Computed values

Task: estimate the DFT (r2SCAN) result for monoclinic CaCu3Mn2Ru2O12 in C2/m.
Answer: shear modulus G 107 GPa and Young's modulus of elasticity 276 GPa

Q: What does DFT (r2SCAN) give for triclinic CeHf7O16 in P-1?
A: The volumetric mass density is 9.55 g/cm3, the energy above the convex hull of competing phases is 33 meV per atom and the atomization energy per atom is 7.67 eV/atom.

Task: estimate the Boltzmann equation in r2SCAN result for tetragonal ZnInGaTe4 in I-4.
Answer: fraction of the phonon thermal conductivity carried by interband tunneling at 300 K (r2SCAN BTE) 0.97 %, lattice thermal conductivity anisotropy ratio κ_max/κ_min at 300 K (BTE, r2SCAN) 1.16, lowest principal lattice thermal conductivity at 300 K from the phonon Boltzmann equation with r2SCAN force constants 3.98 W/m-K, average frequency-normalised phonon linewidth at 300 K (Boltzmann transport, r2SCAN) 0.96 % and average lattice thermal conductivity at 300 K from the Boltzmann transport equation with r2SCAN 4.41 W/m-K

Task: estimate the DFT (r2SCAN) result for YPdIn in P-62m.
Answer: 300 K resistivity of 8-nm-wide square nanowires from r2SCAN, corrected for spin-orbit interaction where applicable 33.0 μΩ-cm, electron transport relaxation time τ_tr at 300 K (Drude model, r2SCAN, incl. any SOC correction) 6.9 fs, r2SCAN Ziman electron-phonon resistivity at 77 K, SOC-corrected where applicable 9.75 μΩ-cm, ħω_p (r2SCAN, incl. any SOC correction) 3.77 eV, r2SCAN phonon-limited temperature coefficient of resistivity α at 300 K with any correction for spin-orbit coupling 0.348 % per K and maximum-to-minimum directional resistivity ratio from r2SCAN with any spin-orbit coupling correction 2.75

Q: What does BSE on r2SCAN give for trigonal ZrGe2O6 in P-31m?
A: The O K-edge linear dichroism is 1.30 Mb and the BSE core-exciton binding energy of the first O K-edge peak is 0.6 eV.

Task: estimate the r2SCAN+rVV10 result for monoclinic TlGaSe3 in P21/c.
Answer: atomic volume 28 A^3/atom

Task: estimate the hybrid DFT (HSE06) result for tetragonal Cd4BeTe5 in I-4.
Answer: net magnetization 0.0 μB per atom

Q: What does r2SCAN+rVV10 give for the (001) surface of Bi3SbTe2 in C2/c?
A: The surface energy per unit area is 0.4 J/m^2.

Q: What does DFT (r2SCAN) give for tetragonal Ag2MgGeS4 in I-42m?
A: The shear modulus G is 17 GPa and the Young's modulus of elasticity is 47 GPa.

Task: estimate the DFT (r2SCAN) result for the (210) facet of orthorhombic LaZrSbO6 in Pna21.
Answer: valence band maximum below the vacuum level 5.7 eV

Task: estimate the r2SCAN+rVV10 result for orthorhombic Ta13W3 in Amm2.
Answer: shear modulus G 69 GPa and Young's modulus of elasticity 188 GPa

Q: What does Boltzmann equation in r2SCAN, with Ba's mass set to 40 give for trigonal BaSiTeO6 in P312 (temperature: 300, mass of: Ba, mass: 40.0)?
A: The off-diagonal share of the phonon thermal conductivity at 300 K from r2SCAN Boltzmann transport with one atomic species assigned a different mass is 1.64 %, the 4-phonon to total scattering rate ratio τ_4ph⁻¹/τ_tot⁻¹ for heat-carrying modes with one element's mass rescaled (phonon BTE, r2SCAN, 300 K) is 3.2 %, the phonon MFP at 50% κ_L accumulation at 300 K from the r2SCAN BTE with the atomic mass of one element modified is 40.7 nm, the lattice thermal conductivity along the a axis at 300 K from the Boltzmann transport equation in r2SCAN with the atomic mass of one element changed is 13.94 W/m-K, the κ_l,b (300 K, BTE, r2SCAN, mass substitution on one element) is 13.94 W/m-K and the c-axis lattice thermal conductivity at 300 K from the Boltzmann transport equation in r2SCAN with the atomic mass of one element altered is 5.37 W/m-K.

Q: What does Eliashberg theory (on r2SCAN's linear response, with PBEsol's spin-orbit correction) give for ZrSi2-type HfGe2?
A: The γ (r2SCAN, with SOC correction if any) is 2.35 mJ/(mol K²), the T_c (anisotropic Eliashberg, r2SCAN, any SOC correction included) is 0.0 K, the EPC constant λ is 0.32, the isotropic Eliashberg T_c is 0.0 K, the r2SCAN λ⟨ω²⟩ with spin-orbit correction where applied is 112 meV² and the r2SCAN logarithmically averaged phonon energy ħω_log, with the spin-orbit coupling correction if any is 16.2 meV.
Experimentally, HfGe2 (Cmcm) has a superconducting temperature of 2.2 K.

Task: estimate the DFT (r2SCAN) result for the (001) facet of orthorhombic BaSm2O4 in Pnma.
Answer: surface energy per unit area 0.8 J/m^2

Task: estimate the DFT (r2SCAN) result for Y2MgAg3 in P-3m1.
Answer: 300 K resistivity of 8-nm-wide square nanowires from r2SCAN, corrected for spin-orbit interaction where applicable 70.6 μΩ-cm, electron transport relaxation time τ_tr at 300 K (Drude model, r2SCAN, incl. any SOC correction) 7.1 fs, r2SCAN Ziman electron-phonon resistivity at 77 K, SOC-corrected where applicable 12.31 μΩ-cm, ħω_p (r2SCAN, incl. any SOC correction) 3.51 eV, phonon-limited TCR at 300 K 0.342 % per K and maximum-to-minimum directional resistivity ratio from r2SCAN with any spin-orbit coupling correction 1.19

Q: What does DFT (r2SCAN) give for the (001) facet of tetragonal Ca5Au2N4 in P4/ncc?
A: The valence band maximum below the vacuum level is 2.6 eV.